Calculated properties

Within optB88-vdW on rev-vdW-DF2 geometries, an ordered monolayer of the alkyne C6H10 (R-C≡CH → RCC* + ½ H2, R = butyl) on bare Ta(110) surface (4.35 molecules per nm², 1 per cell) (remark: this kind of calculation missed its lab check; such changes were mostly too negative; noisy by about 0.05 eV) is found to have a change in work function on coating of -0.93 eV. the gas-phase dissociative ionization e⁻ + RuH(iPr-amd)(CO)2 → RuH(CO)2⁺ + iPr-amd + 2 e⁻ (iPr-amd: N,N'-diisopropylacetamidinato) was studied in r2SCAN-D4//ωB97X-D3(BJ) (remark: not checked against measurements), where its thermochemical threshold energy at 0 K equals 11.69 eV. The Al_Y defect in bixbyite yttria (charge +1, C1 but nearly C2 symmetry) was studied in r2SCAN meta-GGA, where its mean distance from Al to 4 O neighbours (for the defect's Al) equals 1.852 Å and its net spin moment equals 1 μB. Within HSE06 hybrid DFT, Ga on Hf's site next to W on Hf's site in HfZrO4 (Pc) (polar orthorhombic phase, Hf and Zr in alternate (001) planes, charge -1, spin 1, about C1 symmetry, nucleus: Zr with 7 O at 2.08 to 2.29 Å, 3.38 Å from the atom with the most spin) (remark: hardly checked against measurements for such a metal; the isotropic part is numerically unsure by about 3 MHz; the isotropic part lacks core polarization) is found to have a principal ⁹¹Zr hyperfine value (smallest in size) of -5.61 MHz, a principal ⁹¹Zr hyperfine value (middle in size) of -6.22 MHz and a principal ⁹¹Zr hyperfine value (largest in size) of -7.49 MHz. Within harmonic transition-state theory on optB88-vdW//rev-vdW-DF2, the Si2Cl6* → 2 SiCl3* reaction on silicon-terminated Mo3Si(110) carrying a 3.0 nm⁻² PF3 precoverage (1.35 nm² cell) (remark: the same calculation in rev-vdW-DF2 missed its lab check on clean surfaces' barriers; the layer rearranges into a higher form than its reference, and a lower one may exist; any barrier to entering the layer is left out; only an estimate, as no saddle converged; may be too fast, as any rise to the separated fragments isn't counted) is found to have a log10 of the reaction probability per collision from the gas (300 °C, if the layer doesn't block it) of -3.4. The Rh_In defect in indium phosphide (net spin 0 μB at charge +2 and 1 μB at charge +1) was studied in HISS (remark: such values missed their lab check), where its relaxation energy (charge +2, from the geometry of charge +1) equals 0.21 eV, its Huang Rhys factor (charge +2, from the geometry of charge +1) equals 13, its effective phonon energy (charge +2, along the +2/+1 configuration coordinate) equals 15 meV, its relaxation energy (charge +1, from the geometry of charge +2) equals 0.23 eV, its Huang Rhys factor (charge +1, from the geometry of charge +2) equals 13 and its effective phonon energy (charge +1, along the +2/+1 configuration coordinate) equals 17 meV. Within r2SCAN+rVV10, a surface Co atom (bonded to 9 Co, and to Ru of the adsorbate; 0.1 Å above the adsorbate-free surface's top heavy atom; one of 2 alike) beside intact adsorbed (benzene)(1,3-cyclohexadiene)ruthenium on clean Co(0001) surface (coverage 1.19 per nm²) (remark: partly dissociated, with a bond stretched by over 18%) is found to have a shortest bond length Co-Co of 2.42 Å, a longest bond length Co-Co of 2.49 Å and a bond length Co-Ru (to the adsorbate) of 2.74 Å. Within HSE06 ΔSCF, an N atom (bonded to 1 Si at 1.78 Å and 3 Ga at 2.00 to 2.01 Å; bonded to the added Si; 1.5 Å into the GaN from the interface at the Ga face (0001) of GaN) at a Ga dangling bond (backed by three N) with Si in place of the Ga (charge +1; spin moment 1 μB; 1.0 Å into the GaN from the interface at the Ga face (0001) of GaN) in a stack of Al2SiO5/GaN(0001) stack (remark: atoms' shifts narrowly missed their lab check; one small model of the interface; the mean of any spin-split line) is found to have a core-level N 1s binding-energy shift (relative to the mean line inside the GaN without the defect) of 0.98 eV. The reaction Al* + F* + HI(g) → AlI* + HF(g) at a top Al atom (originally bonded to 5 F) on alpha-AlF3(11-20) (1.39 nm² cell) was studied in HSE06-D3(BJ)//r2SCAN+rVV10 (remark: not checked against measurements), where its reaction energy of the ligand's uptake equals 0.18 eV. Within PBE0-D3(BJ)/SMD//B3LYP-D4, the aqueous cleavage of the Si-O bond of Si(NH2)2(OH)-OSiH3 (a cluster model of silicon oxynitride) by water (helped by NH3) (3 further explicit waters, etchant at 1 mol/L, a second alternative to the lowest path found, associative path) (remark: this method missed its lab check) is found to have a Gibbs energy barrier at 25 °C (largest rise from the reactants or any minimum reached first) of 78.6 kJ/mol. Within rev-vdW-DF2, AlCpCl adsorbed on Al/Cu-terminated η2-CuAl(001) (axes b < c < a) is found to have a shortest bond from adsorbate Al to surface Cu of 2.31 Å, a shortest bond from adsorbate Cl to surface Al of 2.31 Å, a longest Al-C bond length within the adsorbate of 2.44 Å, a longest C-C bond length within the adsorbate of 1.43 Å and a Al-Cl bond length within the adsorbate of 2.61 Å. Within RPBE//rev-vdW-DF2, the reaction Cu(cyclo[CCHCHCHCH])* → Cu* + cyclo[CCHCHCHCH]* on Al/Cu-terminated θ-CuAl2(101) (remark: this method puts whole depositions too far uphill) is found to have a reaction energy (each species adsorbed separately) of -0.09 eV. An O atom (bonded to 4 Zn; 3.75 Å from the defect) at an O vacancy with one H 2.5 Å away (charge -1; as H on metal; the missing O was bonded to 1 Ga and 3 Zn; the metals nearest to the vacant site are Ga at 1.6 Å, Zn at 1.6 Å, Zn at 1.7 Å, Zn at 2.5 Å and Ga at 3.2 Å) in non-crystalline Ga-Zn oxide of metal composition Ga:Zn = 1:5 was studied in r2SCAN meta-GGA (remark: not checked against measurements; a learned potential made the glass; metals trap two of the electrons, and in HSE06 such forms are almost never as stable as charge +1; without the cell's charged background, about 0.2 eV higher per unit of positive charge; with the core hole its sign may differ), where its initial-state O 1s binding-energy shift (relative to its element's mean in the defect-free film) equals -0.48 eV and its initial-state O 1s binding-energy shift (relative to the same atom without the defect) equals 0.01 eV. The band of the wag of NH2 bonded to two Hf (mixed with the twist of NH2 bonded to two Hf; 2 modes per cell) at the reacting site before the step N-H* + MoO2Cl2 → N-MoO2Cl* + HCl on aminated monoclinic-phase HfO2(001) surface with 3.8 nm⁻² bridging NH2 plus 3.8 nm⁻² bridging OH (1.1 nm² cell) was studied in r2SCAN+rVV10 (remark: such values missed their lab check in r2SCAN+rVV10), where its harmonic wavenumber of the band's lowest mode equals 728 cm-1 and its harmonic wavenumber of the band's highest mode equals 732 cm-1. cobalt disilicide (Fm-3m, cubic) (fluorite-type structure, in shear on (111) along [1-10], other stresses relaxed) was studied in DFT (PBEsol) (remark: the same calculation in r2SCAN missed its lab check; in r2SCAN an instability sets in before the peak), where its ideal shear strength (first peak of the true stress) equals 17.7 GPa. Within ωB97M-V/SMD//B3LYP-D4, the aqueous cleavage of the Si-Si bond of SiF-Si at a corner of a ten-atom cage cut from silicon and capped with H, as on a (111) face (a cluster model of silicon) by HF with H3O⁺ (3 further explicit waters, etchant at 1 mol/L, its parts already together, associative path) (remark: this method missed its lab check) is found to have an electronic energy of the reactant complex relative to the separated reactants of -27.7 kJ/mol, an electronic energy of the first transition state relative to the separated reactants (Si-F forms and H transfer) of 10.3 kJ/mol, an electronic energy of the intermediate relative to the separated reactants (adduct) of 8.7 kJ/mol, an electronic energy of the second transition state relative to the separated reactants (Si-Si breaks and H transfer) of 59.1 kJ/mol and an electronic energy of the product complex relative to the separated reactants of -108.1 kJ/mol. Within r2SCAN on HSE06 geometries, the Pt_Ti defect in tetragonal STO (I4/mcm, tetragonal) (charge +1, spin 1/2, about C1 symmetry, nucleus: O with 1 Pt at 1.93 Å, 1 Ti at 2.07 Å and 3 Sr at 2.64 to 2.78 Å, 1.93 Å from the atom with the most spin) (remark: some of the distortion may be the host's own) is found to have a quadrupole coupling eQVzz/h of ¹⁷O of -6.87 MHz and a net spin on the atom (in its Voronoi cell) of 0.136 electrons. Within r2SCAN+rVV10, the ligand transfer F* + AlH(CH3)2 → H* + AlF(CH3)2, which hands H to a top In atom (originally bonded to 3 O and 3 F) on fluorinated bixbyite In2O3(111) with 3.4 F/nm² (1.78 nm² cell) is found to have a Bader charge of the reacting In atom at the transition state of 1.76 e, a Bader charge of the reacting F atom at the transition state of -0.83 e, a Bader charge of the reacting Al atom at the transition state of 2.42 e and a Bader charge of the reacting H atom at the transition state of -0.45 e. Within r2SCAN meta-GGA, an O atom (bonded to 2 In and 1 Ga; 3.74 Å from the defect) at an O vacancy holding one H (charge -1; as H on metal; the missing O was bonded to 3 In and 1 Ga; nearest metals In at 1.9 Å, In at 2.0 Å, Ga at 2.1 Å, In at 2.7 Å and Ga at 3.7 Å) in amorphous In-Ga oxide (In:Ga = 3:1) (remark: not checked against measurements; a learned potential made the glass; it may ionize in a larger cell; metals trap two of the electrons, and in HSE06 such forms are almost never as stable as charge +1; without the cell's charged background, about 0.2 eV higher per unit of positive charge; with the core hole its sign may differ) is found to have an initial-state O 1s binding-energy shift (relative to its element's mean in the defect-free film) of 0.10 eV and an initial-state O 1s binding-energy shift (relative to the same atom without the defect) of 0.13 eV. the reaction Ir(cod)(Cp)* → Ir(cyclo[CCHCHCHCH])(cod)* + H* on Ir(211) precovered with 7.7 O per nm² (1.82 nm² cell, cod: 1,5-cyclooctadiene) was studied in rev-vdW-DF2 (remark: this method missed its lab check on clean surfaces' barriers; the barrier may be too low, as DFT didn't follow the whole path; any barrier to entering the layer is left out), where its energy of the transition state relative to the gas-phase reactant equals -1.39 eV. Within HSE06 hybrid DFT, Ga on Al's site next to a vacancy of Al in wurtzite AlN (P63mc) (charge -1, spin 1, about C1 symmetry, nucleus: Al with 4 N at 1.87 to 1.90 Å, 1.87 Å from the atom with the most spin) (remark: the isotropic part lacks core polarization) is found to have a principal ²⁷Al hyperfine value (smallest in size) of -13.1 MHz, a principal ²⁷Al hyperfine value (middle in size) of -14.7 MHz and a principal ²⁷Al hyperfine value (largest in size) of -14.9 MHz. Zn(C2H5)2_ads + WCl5_ads → Zn(C2H5)2Cl_ads + WCl4_ads over W(110) was studied in harmonic transition-state theory on RPBE//rev-vdW-DF2 (remark: a bond is so stretched that an adsorbate may be little more than its pieces; only an estimate, as no saddle converged), where its log10 of the backward rate constant in s⁻¹ (300 °C, per site at unit coverages) equals 10.2. The Li_Zn defect in MgZn7Se8 (F-43m, cubic) (an ordered alloy, on the 4b site with 4 Se neighbours at a mean 2.47 Å) was studied in DD-RSH-CAM, where its distance from the Li atom to its nearest neighbour, Se (charge +1) equals 2.35 Å, its displacement of the Li atom from the lattice site (charge +1) equals 0.51 Å, its distance from the Li atom to its nearest neighbour, Se (charge -1) equals 2.46 Å and its displacement of the Li atom from the lattice site (charge -1) equals 0.02 Å. A free-standing 1.8 nm thick (111) film of Ni (Fm-3m) (9 atomic layers, 300 K, current along [10-1], by projection on atomic spheres) was studied in DFT (PBEsol), where its share of the ballistic conductance (layer 1 from the top) equals 11.6 %, its share of the ballistic conductance (layer 2 from the top) equals 10.8 %, its share of the ballistic conductance (layer 3 from the top) equals 10.5 %, its share of the ballistic conductance (layer 4 from the top) equals 11.2 % and its share of the ballistic conductance (layer 5 from the top) equals 11.7 %.